{"compound": "NiIn5", "space_group": "I4/mcm", "system": "biaxially strained by +1.5% in the (001) plane, cell otherwise fixed", "method": "DFT-r2SCAN", "mean nearest-neighbor separation [angstrom]": 2.855, "d_min(Ni–first shell) [angstrom]": 2.706, "first-shell Ni bond distance (max.) [angstrom]": 2.930}
{"compound": "LaOs2Hg2C", "space_group": "P4/mmm", "system": "lattice parameters set to LaOs2Zn2C values", "method": "DFT-r2SCAN", "mean nearest-neighbor separation [angstrom]": 2.315, "average Hg-site bond length (5 nearest neighbors) [angstrom]": 2.577}
{"compound": "V2CuSi", "space_group": "Ama2", "system": "lattice parameters set to V2CuGa values", "method": "DFT-r2SCAN", "mean nearest-neighbor separation [angstrom]": 2.399, "average Si-site bond length (12 nearest neighbors) [angstrom]": 2.651}
{"compound": "LiZn2AlSe4", "space_group": "I-4", "system": "lattice parameters set to LiCd2AlSe4 values", "method": "DFT-HSE06", "mean nearest-neighbor separation [angstrom]": 2.512, "average Zn-site bond length (4 nearest neighbors) [angstrom]": 2.562}
{"compound": "CaMnSb2", "space_group": "P4/nmm", "system": "biaxially strained by +3% in the (001) plane, cell otherwise fixed", "method": "DFT-r2SCAN", "mean nearest-neighbor separation [angstrom]": 3.020, "d_min(Sb–first shell) [angstrom]": 2.782, "first-shell Sb bond distance (max.) [angstrom]": 3.356}
{"compound": "Zr2Ir3CuSi4", "space_group": "P-4m2", "system": "biaxially strained by +3% in the (001) plane, cell otherwise fixed", "method": "DFT-r2SCAN", "mean nearest-neighbor separation [angstrom]": 2.521, "d_min(Si–first shell) [angstrom]": 2.354, "first-shell Si bond distance (max.) [angstrom]": 2.442}
{"compound": "La4PdO7", "space_group": "C2/m", "system": "[100] axis strained by -4.5%, remaining dimensions unchanged", "method": "DFT-r2SCAN", "mean nearest-neighbor separation [angstrom]": 2.212, "d_min(O–first shell) [angstrom]": 1.989, "first-shell O bond distance (max.) [angstrom]": 2.451}
{"compound": "C2H6N10O2", "space_group": "P-1", "system": "biaxially strained by +2% in the (001) plane, cell otherwise fixed", "method": "HSE06+D3", "mean nearest-neighbor separation [angstrom]": 1.208, "d_min(O–first shell) [angstrom]": 1.304, "first-shell O bond distance (max.) [angstrom]": 1.304}
{"compound": "Hf5Ru", "space_group": "P4/mmm", "system": "lattice parameters set to Nb5Ru values", "method": "DFT-r2SCAN", "mean nearest-neighbor separation [angstrom]": 2.782, "average distance from the Hf site to its first coordination shell [angstrom]": 2.926}
{"compound": "PtPd4Ag3Au", "space_group": "Imm2", "system": "under +1.12% shear between [001] and [100]", "method": "DFT-r2SCAN", "mean nearest-neighbor separation [angstrom]": 2.789, "d_min(Ag–first shell) [angstrom]": 2.792, "first-shell Ag bond distance (max.) [angstrom]": 2.907}
{"compound": "TaS2", "space_group": "R-3m", "system": "[11-20] axis strained by +3.6%, remaining dimensions unchanged", "method": "r2SCAN+D3(BJ)", "mean nearest-neighbor separation [angstrom]": 2.467, "d_min(S–first shell) [angstrom]": 2.467, "first-shell S bond distance (max.) [angstrom]": 2.482}
{"compound": "SnGeSe2", "space_group": "R-3m", "system": "[11-20] axis strained by +3%, remaining dimensions unchanged", "method": "DFT-r2SCAN", "mean nearest-neighbor separation [angstrom]": 2.893, "d_min(Sn–first shell) [angstrom]": 2.976, "first-shell Sn bond distance (max.) [angstrom]": 3.022}